DFT results

InScB2As4 in I-42m, tetragonal by HSE06 (remark: doubtful) -> hole effective mass m_h* harmonically averaged over directions 0.617 m₀
AlIn3O4 in Amm2, orthorhombic by r2SCAN (remark: doubtful) -> hole effective mass m_h* harmonically averaged over directions 0.657 m₀
Ge4SSeTe2 in Pm, monoclinic by r2SCAN+rVV10 -> hole effective mass m_h* harmonically averaged over directions 0.956 m₀
Pb5Mg2S5Se2 in R3m, rhombohedral by r2SCAN -> hole effective mass m_h* harmonically averaged over directions 0.188 m₀
wolframite-type GaTaO4 in P2/c, monoclinic by LDA (remark: doubtful) -> hole effective mass m_h* harmonically averaged over directions 1.978 m₀
GaAlTe3 in Cmc21 by HSE06+D3(BJ) -> hole effective mass m_h* harmonically averaged over directions 0.458 m₀, Hill shear modulus 18.61 GPa, Hill-averaged Young's modulus 48.09 GPa, highest Gamma-point phonon wavenumber of the calculated cell 303.5 1/cm, Poisson's ratio (Hill) 0.292
Rb2LaScS4 in P-3m1, trigonal by WC (remark: doubtful) -> hole effective mass m_h* harmonically averaged over directions 2.044 m₀
K2ScO6Cl in Fm-3m by SCAN+rVV10 (remark: doubtful) -> hole effective mass m_h* harmonically averaged over directions 1.622 m₀